DFT results

r2SCAN run on amorphous InGaZnO4, Ga atom (neighbours O at 1.90, 1.90, 1.91 and 1.96 Å; H at 1.90 Å; nearest metal Ga at 3.10 Å; 1.9 Å from the defect) at an O vacancy holding one H (charge +1; as H on metal; the missing O was bonded to 1 In and 2 Ga; nearest metals Ga at 1.9 Å, Ga at 2.1 Å, In at 2.3 Å, Zn at 2.8 Å and Zn at 3.1 Å) (remark: not checked against measurements; a learned potential made the glass; includes a lasting rearrangement of the glass; without the cell's charged background, about 0.2 eV higher per unit of positive charge; with the core hole its sign may differ) finished: Ga 1s BE shift (initial state only) vs. mean Ga BE of the defect-free film = 0.21 eV, initial-state ΔBE(Ga 1s) vs. the same atom without the defect = -0.02 eV